Computed values

compound, space group, functional, E_hull [meV/atom], cohesive energy of the solid [eV/atom], calculated density [g/cm^3], ΔH_f (incl. SOC) [eV/atom], observed
Hg3ZrSe2Cl6, P21/c, r2SCAN+rVV10, 0.0, 3.07, 5.47, -1.276, "Hg3ZrSe2Cl6 (phase not stated): density = 5.42 g/cm³ (calculated from lattice parameters, X-ray density)"